Calculated properties

With BEEF-vdW, we obtain for SiC (P3m1) (+3% biaxial strain in the (11-20) plane) a theoretical smallest direct gap of 2.874 eV. As measured, unstrained SiC (3C, F-43m) has a smallest direct gap of 6.0 eV (298 K).
With r²SCAN+D4, we obtain for MgGaAlSeSTe2 (P1) a theoretical smallest direct gap of 2.407 eV.